[PBE0] Ba4SrO5 (I4/m): static dielectric constant = 52.5
[HSE06] RbBaCuSnSe4 (I-4): formation enthalpy = -1.06 eV per atom
[r²SCAN] TaNCl2 (C2/m): ε_elec from r2SCAN = 4.93
[r2SCAN+U] CoAuO2 (P63/mmc): V/N = 11.0 Å³ per atom
[the study of doping limits (r2SCAN, against HSE06's band edges)] Ca8Ta16O31 (Pm): n-type doping limit below the conduction band minimum = 1.50 eV, p-type doping limit relative to the valence band maximum = -1.15 eV
[r2SCAN+rVV10] CsZn4Ga5Te3Se9 (P1): net magnetic moment μ = 0.00 μ_B/atom
[HSE06] Si2ON2 (Cmc21): calculated smallest direct gap = 6.61 eV
[r²SCAN] Nb3Mo7 (C2/m): V/N = 16.2 Å³ per atom
[band alignment (HSE06, as a correction to r2SCAN+rVV10)] Li4GaAl3Te4Se4 (P1), (010) face, against: water: height of the HSE06 conduction band edge above the water reduction level at pH 7 = 0.81 eV, VBM offset below the O₂/H₂O redox level at pH 7 (HSE06) = 0.94 eV, limiting overpotential available for splitting neutral water on the most stable crystal face at the HSE06 level = 0.81 eV
[r²SCAN] SrPb6Cu2Se2S6 (P1): net magnetic moment μ = 0.00 μ_B/atom
[r²SCAN] AlP (P6_3cm): density = 1.55 g/cm3, formation energy ΔEcp relative to the most competing phases = 235 meV/atom, cohesion energy = 4.01 eV per atom; vs measured: AlP (zincblende, F-43m): density = 2.401 g/cm³, cohesive energy = 198 kcal/mol
[r²SCAN] CsCo3O6 (Cmcm): density = 4.71 g/cm3, formation energy ΔEcp relative to the most competing phases = -16 meV/atom, cohesion energy = 4.57 eV per atom